DFT results

formula  symmetry  method  result
La6MnSb2  P-62m  r2SCAN with spin–orbit coupling  orbital moments (spins along c, Mn) -0.012 μB
Ni4Pd2Pt3  C2/m  r2SCAN with spin–orbit coupling  orbital moments (spins along [3 0 −4], Pd) 0.009 μB; orbital moments (spins along b, Pd) 0.014 μB
MnPd2Ag  P4/mmm  r2SCAN with spin–orbit coupling  orbital moments (spins along c, Mn) 0.015 μB; orbital moments (spins along a, Mn) 0.014 μB
Na6TiI8  R-3m  r2SCAN with spin–orbit coupling  orbital moments (spins along c, Ti) 0.017 μB
CoIr2Al3  P4/mmm  r2SCAN with spin–orbit coupling  orbital moments (spins along c, Ir) 0.006 μB; orbital moments (spins along a, Co) 0.022 μB; orbital moments (spins along a, Ir) 0.010 μB
MnPd3Al2  P4/mmm  r2SCAN with spin–orbit coupling  orbital moments (spins along c, Mn) 0.010 μB; orbital moments (spins along a, Mn) 0.011 μB
Fe2NiZn  P4mm  r2SCAN with spin–orbit coupling  orbital moments (spins along a, Ni) 0.028 μB
Ti2Co2Au  P4/mbm  r2SCAN with spin–orbit coupling  orbital moments (spins along c, Ti) -0.011 μB; orbital moments (spins along c, Co) 0.038 μB; orbital moments (spins along a, Co) 0.026 μB
CoRh5Ir2  I4/mmm  r2SCAN with spin–orbit coupling  orbital moments (spins along [0 1 −0.01], Co) 0.071 μB; orbital moments (spins along [0 1 −0.01], Ir) 0.011 μB
GdGeSbO6  P312  r2SCAN with spin–orbit coupling  orbital moments (spins along c, Gd) 0.015 μB; orbital moments (spins along [1 −1 0], Gd) 0.016 μB
MgMnAs  P4/nmm  r2SCAN with spin–orbit coupling  orbital moments (spins along [0 0.89 1], Mn) 0.020 μB; orbital moments (spins along a, Mn) 0.019 μB
CrRhAs  P-62m  r2SCAN with spin–orbit coupling  orbital moments (spins along [1 −0.14 0], Rh) 0.005 μB
Nb3MnGa2C2  P3m1  r2SCAN with spin–orbit coupling  orbital moments (spins along c, Mn) 0.021 μB; orbital moments (spins along a, Mn) 0.022 μB
Fe3Rh2  I4/mmm  r2SCAN with spin–orbit coupling  orbital moments (spins along c, Rh) 0.065 μB; orbital moments (spins along a, Rh) 0.070 μB
Ca2MnPd9  P4/mmm  r2SCAN with spin–orbit coupling  orbital moments (spins along c, Mn) 0.013 μB; orbital moments (spins along [110], Mn) 0.013 μB
FeSiB  C2/m  r2SCAN with spin–orbit coupling  orbital moments (spins along b, Fe) 0.014 μB; orbital moments (spins along [4 0 −3], Fe) 0.017 μB
Co2NiPtN  P4/mmm  r2SCAN with spin–orbit coupling  orbital moments (spins along c, Co) 0.035 μB; orbital moments (spins along c, Ni) 0.011 μB; orbital moments (spins along c, Pt) 0.117 μB; orbital moments (spins along [110], Co) 0.042 μB
FeRhI6  P-31m  r2SCAN with spin–orbit coupling  orbital moments (spins along c, Fe) 0.177 μB; orbital moments (spins along c, I) 0.017 μB; orbital moments (spins along [210], Fe) 0.089 μB; orbital moments (spins along [210], I) 0.019 μB
LaMnInTe3  Cmcm  r2SCAN with spin–orbit coupling  orbital moments (spins along [1 −0.47 0], Mn) 0.036 μB; orbital moments (spins along [1 0.20 0], Mn) 0.037 μB
WNi5Rh2  C2/m  r2SCAN with spin–orbit coupling  orbital moments (spins along [−0.97 0 1], Rh) 0.034 μB; orbital moments (spins along [0.86 0 1], Rh) 0.033 μB
Y4Mg3Fe2  P2/m  r2SCAN with spin–orbit coupling  orbital moments (spins along [1 0 0.90], Fe) 0.046 μB; orbital moments (spins along b, Fe) 0.046 μB
FeCuGe4  I4/mcm  r2SCAN with spin–orbit coupling  orbital moments (spins along c, Fe) 0.032 μB; orbital moments (spins along a, Fe) 0.042 μB
VWP4  Cm  r2SCAN with spin–orbit coupling  orbital moments (spins along [−0.15 0 1], V) 0.001 μB
LaCo12B6  R-3m  r2SCAN with spin–orbit coupling  orbital moments (spins along a, La) -0.010 μB